First-principles data

a-InGaZnO$_{4}$ cooled at a rate of 3 × 10¹² K/s, In atom (bonded to 5 O; 3.41 Å from the defect) at an O vacancy holding two H (charge 0; as two H on metals; the missing O was bonded to 3 Ga; nearest metals Ga at 1.6 Å, Ga at 2.1 Å, Ga at 2.8 Å, Ga at 2.9 Å and Zn at 3.3 Å) | HSE06 on r2SCAN geometries (remark: such values missed their lab check, which had only other elements; a learned potential made the glass; includes a lasting rearrangement of the glass) | C_Q(¹¹⁵In) -253 MHz